We ran LC-ωPBE-D3(BJ)/SMD//B3LYP-D4 on OH⁻ + N(CH3)4⁺ cleavage of the B-O bond, borosilicate glass cluster model BF2-OSi(OH)3, in water (1 M pre-complexed etchant, +3 explicit H2O, associative route) (remark: this method missed its lab check; no saddle was found, so a constrained structure stands in for it; in ωB97M-V/SMD it lies below a neighboring minimum, so is no barrier from that side) and found that its G_rel of the 1st TS (B–O formation with 2-fold H transfer, 25 °C, separated reactants as reference) is -24.1 kJ/mol.